First-principles data

## TaFeNiPt [No. 47]
r2SCAN results
nearest neighbours (Ni–Pt): 2.64 Å
nearest neighbours (Ta–Fe): 2.64 Å

## YIr₂AlB [No. 63]
r2SCAN results
nearest neighbours (Ir–B): 1.91 Å
nearest neighbours (Ir–Al): 2.52 Å
nearest neighbours (Y–B): 2.76 Å

## La₃GaN [No. 74]
r2SCAN+rVV10 results
nearest neighbours (La–N): 2.53 Å
nearest neighbours (La–Ga): 3.35 Å

## BaPt₆B₃ [No. 1]
r2SCAN results
nearest neighbours (Pt–B): 2.06 Å
nearest neighbours (Ba–Pt): 3.01 Å

## La₆Si₁₁ [No. 14]
r2SCAN results
nearest neighbours (Si–Si): 2.35 Å
nearest neighbours (La–Si): 3.10 Å

## BaYTe2F [P4/mmm]
r2SCAN+rVV10 results
nearest neighbours (Y–F): 2.18 Å
nearest neighbours (Y–Te): 3.00 Å
nearest neighbours (Ba–Te): 3.71 Å

## MgPdPtZn [No. 119]
r2SCAN results
nearest neighbours (Mg–Pd): 2.69 Å
nearest neighbours (Mg–Pt): 2.69 Å
nearest neighbours (Pd–Zn): 2.69 Å

## Am₆WO₁₂ [No. 148]
r2SCAN results
nearest neighbours (W–O): 1.94 Å
nearest neighbours (Am–O): 2.24 Å

## Rb₅Zr₂F₁₃ [No. 12]
r2SCAN results
nearest neighbours (Zr–F): 2.05 Å
nearest neighbours (Rb–F): 2.70 Å

## KYCdCl₆ [No. 163]
r2SCAN+rVV10 results
nearest neighbours (Cd–Cl): 2.63 Å
nearest neighbours (Y–Cl): 2.64 Å
nearest neighbours (K–Cl): 3.09 Å

## Li₂BaGeTeSe₃ [No. 8]
r2SCAN+rVV10 results
nearest neighbours (Ge–Se): 2.36 Å
nearest neighbours (Ge–Te): 2.57 Å
nearest neighbours (Li–Se): 2.57 Å
nearest neighbours (Ba–Se): 3.34 Å

## CrBe₁₂ [No. 139]
r2SCAN results
nearest neighbours (Be–Be): 2.06 Å
nearest neighbours (Cr–Be): 2.52 Å

## TcI₂F₂ [No. 71]
r2SCAN+rVV10 results
nearest neighbours (Tc–F): 1.92 Å
nearest neighbours (Tc–I): 2.66 Å

## AgIn12Sn6 [R-3]
r2SCAN results
nearest neighbours (Ag–Sn): 3.16 Å
nearest neighbours (In–Sn): 3.16 Å

## La2Ir3CuGe4 [P-4m2]
r2SCAN results
nearest neighbours (Ir–Ge): 2.46 Å
nearest neighbours (Cu–Ge): 2.52 Å
nearest neighbours (La–Ge): 3.28 Å

## Fe₆NiIr [No. 65]
r2SCAN results
nearest neighbours (Fe–Fe): 2.49 Å
nearest neighbours (Fe–Ni): 2.49 Å
nearest neighbours (Fe–Ir): 2.52 Å

## LaMgPd₂Si₂ [No. 164]
r2SCAN results
nearest neighbours (Pd–Si): 2.49 Å
nearest neighbours (Mg–Pd): 2.73 Å
nearest neighbours (La–Si): 3.21 Å

## CsNp(PO₄)₂ [No. 147]
r2SCAN+U results
nearest neighbours (P–O): 1.48 Å
nearest neighbours (Np–O): 2.14 Å
nearest neighbours (Cs–O): 3.22 Å

## SrZnBiH [No. 156]
r2SCAN results
nearest neighbours (Zn–H): 1.69 Å
nearest neighbours (Sr–H): 2.63 Å
nearest neighbours (Zn–Bi): 2.73 Å

## PbIn₂I₈ [No. 12]
r2SCAN+rVV10 results
nearest neighbours (In–I): 2.69 Å
nearest neighbours (Pb–I): 3.22 Å

## Mg2Ni5GeB2 [P4/mbm]
r2SCAN results
nearest neighbours (Ni–B): 2.05 Å
nearest neighbours (Ni–Ge): 2.48 Å
nearest neighbours (Mg–B): 2.49 Å

## Ti₃PdAl₂C [No. 227]
r2SCAN results
nearest neighbours (Ti–C): 2.16 Å
nearest neighbours (Pd–Al): 2.52 Å

## Cu2Nb3Se6 [Cmc21]
r2SCAN results
nearest neighbours (Cu–Se): 2.32 Å
nearest neighbours (Nb–Se): 2.59 Å

## Zr₄FeGa [No. 124]
r2SCAN results
nearest neighbours (Fe–Fe): 2.67 Å
nearest neighbours (Ga–Ga): 2.67 Å
nearest neighbours (Zr–Fe): 2.79 Å